Simulation summary

crystal & space group & functional & E above hull [meV/atom] & density [g/cm³] & formation energy with SOC [eV atom⁻¹] \\
\hline
monoclinic Tl$_3$CuBr$_9$ & Cc & r²SCAN+U+rVV10 & 58 & 5.46 & -0.532 \\